First-principles data

crystal; case; theory; remark; result
c-diindium trioxide; N substitutional on O complexed with a Ti substitutional on In, charge 0, C1 symmetry, atom: the defect's N, with 1 Ti, 3 In and 2 O as neighbours; r2SCAN; the structure may be metastable in r2SCAN; "single-atom spring constant k_max along the stiffest direction with all other atoms clamped 24.8 eV/Å²; on-site IFC (intermediate axis, other atoms fixed) 10.5 eV/Å²; on-site force constant along the softest direction (all other atoms fixed) 9.18 eV/Å²"
LaF3 surface with (0001) orientation; reaction La(CH3CN)* + CH3CN(g) → La(CH3CN)2* at a top La atom (originally bonded to 9 F), 1.33 nm² cell; ωB97M-V//r2SCAN+rVV10; "not checked against measurements; a state may be metastable"; reaction energy ΔE for taking up the ligand -0.01 eV